| compound | space group | case | method | volume [Å³/atom] |
|---|---|---|---|---|
| Ti3V3MoMn | R-3 | - | r²SCAN | 15 |
| Ga2CaSe2Te2 | No. 66 | under biaxial strain of +1.2% in the (001) plane | PBEsol | 28 |
| Ni3In2Se2 | R-3m | +0.5% uniaxial strain along [1-100] | PBEsol | 17 |
| SnAu3 | No. 59 | - | r²SCAN | 19 |
| Al4InN2P3 | No. 160 | - | PBEsol | 17 |
| Sc2P2Se3Te3 | Pm | at 4 GPa | OFR2 | 23 |
| NiCo2NbSi5 | No. 156 | - | MACE-MPA-0 (machine-learned potential) | 14 |
| ScBiO4 | Cmmm | +1% biaxial strain in the (010) plane | HSE06 | 13 |